Formula & Space group & Case & Theory & Result \\
\hline
VTiO₄(100) & #65 & d_slab = 6.5 Å & GGA-PBE & maximum local spin moment 0.974 μB \\
ZrHf₃S₄Se₄ & #156 & - & PBE0@PBE & calculated bandgap 1.99 eV \\